Simulation summary

PBEsol on HSE06 geometries run on wurtzite AlN, substitutional Ni impurity at the Al site (Ni_Al), charge 0, spin 3/2, about C3v symmetry, nucleus: Al with 4 N at 1.89 to 1.90 Å, 3.07 Å from the atom with the most spin, mean of 3 alike finished: quadrupole coupling constant C_Q(²⁷Al) = 1.82 MHz, net spin within the atom's Voronoi cell = 0.009 electrons
PBEsol on HSE06 geometries run on alpha-Al2O3 (space group R-3c), Ca on Al's site next to Cl on O's site, charge +1, spin 1/2, about C1 symmetry, nucleus: Al with 6 O at 1.85 to 1.97 Å, 1.87 Å from the atom with the most spin (remark: the sign means little, as η is near 1) finished: quadrupole coupling constant C_Q(²⁷Al) = -1.46 MHz